gaseous W(NMe2)6; PBE0-D3(BJ); dipole moment: 0.00 D; HOMO energy: -5.65 eV; computed HOMO-LUMO gap: 4.54 eV; zero-point energy: 1299.8 kJ/mol; standard entropy at 298 K: 707 J/(mol K); harmonic wavenumber of the strongest infrared band: 2971 cm-1
B-niobium pentoxide in C2/c, No. 15, indium on the niobium site (In(Nb)), at the chemical-potential limit giving the lowest formation energy, Δμ(In) = -3.31 eV, Δμ(Nb) = -7.36 eV (elemental references); r2SCAN with HSE06 band edges + a polaron self-interaction correction (remark: not checked against measurements); formation energy with Fermi level at valence band top (charge -1): 5.07 eV
the gas-phase dissociative electron attachment e⁻ + TaF3(OH) → TaF2(OH) + F⁻; r2SCAN-D4//ωB97X-D3(BJ) (remark: not checked against measurements); thermochemical threshold energy at 0 K: 2.75 eV
neutral As atom interacting with a neutral Tc atom in vacuum, classical trajectories on the repulsive branch of the lowest potential curve found, Tc impinging on stationary As, laboratory impact energy; scalar-relativistic r2SCAN (remark: not checked against measurements); nuclear stopping cross section (at 231 eV): 502 eV Å²; nuclear stopping cross section (at 692 eV): 953 eV Å²; nuclear stopping cross section (at 2307 eV): 1710 eV Å²; nuclear stopping cross section (at 6920 eV): 2750 eV Å²
HF-mediated Si–Sn bond scission in the SiGeSn model cluster SiH3-SnH3 in water, 1 M etchant, 3 more waters treated explicitly, associative channel; ωB97M-V/SMD//B3LYP-D4 (remark: this method missed its lab check); Gibbs energy of the reactant complex relative to the separated reactants (25 °C): 31.0 kJ/mol; Gibbs energy of the first transition state relative to the separated reactants (Si-F forms and 2 H transfers, 25 °C): 66.4 kJ/mol; Gibbs energy of the first intermediate relative to the separated reactants (adduct, 25 °C): 65.8 kJ/mol; Gibbs energy of the second intermediate relative to the separated reactants (with the bond broken and a new group on the center, 25 °C): 61.8 kJ/mol; Gibbs energy of the third transition state relative to the separated reactants (2 H transfers, 25 °C): 65.8 kJ/mol; Gibbs energy of the product complex relative to the separated reactants (25 °C): -39.5 kJ/mol
C15 LaNi2, at the r2SCAN equilibrium geometry; r²SCAN; ballistic conductance per area (across the (001) plane): 0.424 ×10¹⁵ S/m²; ballistic conductance per area (across the (110) plane): 0.478 ×10¹⁵ S/m²; ballistic conductance per area (across the (111) plane): 0.498 ×10¹⁵ S/m²
hydroxylated bixbyite In2O3(111), with 3.4 bridging OH per nm², after adsorbing 0.6 HF per nm², 1.78 nm² cell; r2SCAN+rVV10 (remark: from a provisional projection); mean F-In ICOHP (added F bonded to 1 In): -4.39 eV; mean F-In bond order ICOBI (added F bonded to 1 In): 0.43
Al(CH3CH(CH2)CH3)3(ads) on RhAl(110) terminated by a mixed Al/Rh layer; r2SCAN+rVV10//rev-vdW-DF2 (remark: the same calculation in rev-vdW-DF2 missed its lab check; some starts fell apart, so it may be short-lived); adsorption energy (negative if bound): -2.06 eV; formation energy (against Al(s), CH4(g) and H2(g)): 6.71 eV
hydroxylated monoclinic ZrO2(-111), with 4.5 bridging OH per nm², tricarbonyl(trimethylenemethane)ruthenium adsorbed on a full inhibitor layer of butylphosphonic acid (bound by BuPO3H2 + OH* → PC4H10O3* + H2O; 4.5 per nm²), less one molecule per cell,, 1.33 nm² cell, gas at 10 Pa; transition-state theory on HSE06-D3(BJ)//r2SCAN+rVV10 (remark: not checked against measurements; the reference layer relaxed to a lower form; with estimated vibrations); log10 of the equilibrium fractional coverage by the intact molecule, ignoring reactions (250 °C): -9.0
gas-phase dissociative electron attachment e⁻ + GeCl2(NEt2) → GeCl2⁻ + NEt2; ωB97M-V//ωB97X-D3(BJ) (remark: not checked against measurements); thermochemical threshold energy at 0 K: -0.29 eV
a-SiO2 with OH:Si = 1:6 (Si36O75H6 cell), one Ar atom, deepest energy well in a single cell, centered 3.38 Å from the closest atom of the undisturbed matrix, with a closest contact of 3.40 Å between Ar and O; r2SCAN+rVV10 (remark: not checked against measurements; the glass is a bond-switching model); solution energy (from the free gas, negative if bound): -0.30 eV; zero-point correction to the solution energy: 0.01 eV
neutral K atom interacting with a neutral Zn atom in vacuum, lowest potential curve found, separated-atom asymptote set to zero; scalar-relativistic Hartree-Fock (remark: not checked against measurements); interaction energy (1.8 Å apart): 6.963 eV; interaction energy (2 Å apart): 4.448 eV; interaction energy (2.2 Å apart): 2.866 eV; interaction energy (2.4 Å apart): 1.847 eV; interaction energy (2.6 Å apart): 1.181 eV; interaction energy (2.8 Å apart): 0.749 eV
neutral Ne atom interacting with a neutral Br atom in vacuum, lowest-energy state found, ratio of the interatomic potential to the unscreened nuclear repulsion; scalar-relativistic r2SCAN (remark: not checked against measurements); screening function (0.15 Å apart): 0.344; screening function (0.2 Å apart): 0.267; screening function (0.25 Å apart): 0.213; screening function (0.3 Å apart): 0.168; screening function (0.35 Å apart): 0.133; screening function (0.4 Å apart): 0.107
Ge (Fd-3m) with P on 1.85% of the Ge sites (8.1×10²⁰ cm⁻³), periodic array of neutral dopants, at the undoped r2SCAN lattice, no spin-orbit coupling, conduction band edge taken at L; r²SCAN (remark: the same calculation in HSE06 missed its lab check; the Fermi level is uncertain; the sampled k-points may miss some valleys); Fermi level above the valence band edge: 0.841 eV; rise of the absorption edge: 0.481 eV
electron-attachment-induced fragmentation of vapor-phase SiF3(OAc) into SiF2(OAc)⁻ and neutral F; r2SCAN-D4//ωB97X-D3(BJ) (remark: not checked against measurements); thermochemical threshold energy at 0 K: 4.58 eV
substitutional Zr on the Hf site at the 90° head-to-tail (011) domain wall of orthorhombic Pca2_1 HfO2, b↔c twin, operation (a,c,b), charge state 0, defect at (0, 0, 0) in the nonpolar parent cell, one defect per 74 Å² of domain wall; r2SCAN+rVV10 (remark: not checked against measurements); binding energy to the wall (positive if they attract): 0.002 eV; size of its energy difference between the two domains: 0.000 eV
the gas-phase dissociative electron attachment e⁻ + CHF2CF2 → C2F4 + H⁻, parent molecule: 1,1,2,2-tetrafluoroethyl radical; r2SCAN-D4//ωB97X-D3(BJ) (remark: not checked against measurements); thermochemical threshold energy at 0 K: 1.56 eV
a-In–Ga–Zn–O with cation ratio In:Ga:Zn = 4:2:3, Zn atom (bonded to 4 O; 2.63 Å from the defect) at an O vacancy (charge +2; the missing O was bonded to 2 In and 1 Ga; nearest metals In at 2.3 Å, In at 2.3 Å, Ga at 2.4 Å, Zn at 2.6 Å and Zn at 3.4 Å); r²SCAN (remark: not checked against measurements; a learned potential made the glass; without the cell's charged background, about 0.2 eV higher per unit of positive charge; with the core hole its sign may differ); initial-state Zn 1s binding-energy shift (relative to its element's mean in the defect-free film): 0.00 eV; initial-state Zn 1s binding-energy shift (relative to the same atom without the defect): 0.30 eV
perovskite cell of 8 SrHfO3 units with co-substitution of 1 Hf by Nb and 1 O by N, stress-free P1 cell, most stable ordering found, pseudocubic frame with a ≤ b ≤ c; PBEsol on r2SCAN+rVV10 geometries (remark: not checked against measurements); mean Born effective charge of Nb along a: 6.30 e; mean Born effective charge of Nb along b: 6.32 e; mean Born effective charge of Nb along c: 6.52 e; mean Born effective charge of O along a: -2.83 e; mean Born effective charge of O along b: -2.84 e; mean Born effective charge of O along c: -2.71 e
magnesium-doped ZrO2 in the polar Pca2_1 phase, Mg on 3.12% of cation sites with compensating V_O on 1.56% of O sites, 0 GPa, one Zr31MgO63 quasirandom supercell, lowest of the unconstrained ferroelectric switching paths found, 32 formula units; r²SCAN (remark: not checked against measurements); switching barrier: 29.0 meV per formula unit
amorphous SiO2 with 4.1 OH per 100 Å² of surface, reaction O-H* + InCp → O-In* + CpH (InCp = (cyclopentadienyl)indium), surface cell area 1.45 nm², p = 10 Pa; transition-state theory on rev-vdW-DF2//r2SCAN+rVV10 (remark: this method missed its lab check on sticking probabilities; one patch of a glass that a learned potential made; the adsorbed and transition states count from slightly different forms of the surface; the slab has a lower form); log10 of the net rate per site in s⁻¹, ignoring competing reactions (150 °C): 1.2; log10 of the net rate per site in s⁻¹, ignoring competing reactions (250 °C): 1.2; log10 of the net rate per site in s⁻¹, ignoring competing reactions (350 °C): 1.1; log10 of the net rate per site in s⁻¹, ignoring competing reactions (450 °C): 1.2
gaseous Zr(NEt2)2, name: bis(diethylamido)zirconium; PBE0-D3(BJ)//ωB97X-D3(BJ) (remark: a ground state's spin is unsure); electronic energy of the triplet relative to the singlet: -0.01 eV
ruthenium aluminide in Pm-3m, No. 221, He trapped at a vacancy of Al, He coordinated by 7 Al and 7 Ru, one Ru displaced from its lattice site onto the Al sublattice; PBEsol on rescaled r2SCAN geometries (remark: not checked against measurements; the lone vacancy reconstructs, with one Ru atom moved from its own site to a site of Al); binding energy of interstitial He to the vacancy (positive if they attract, without zero-point energy): 2.94 eV; binding energy of interstitial He to the vacancy (positive if they attract, with zero-point energy from r2SCAN): 2.95 eV
transition structure for formation of GaH(C2H5)2 and CH3CH2SiH2SiH3 via gas-phase ligand exchange of Ga(C2H5)3 with Si2H6, singlet reaction channel; ωB97X-D3(BJ); magnitude of the imaginary frequency: 319 cm-1; Ga-Si distance (additional bond between the two reactants): 2.62 Å; Ga-Si Mayer bond order (additional bond between the two reactants): 0.30; total Hirshfeld charge on the first reactant's atoms: 0.10 e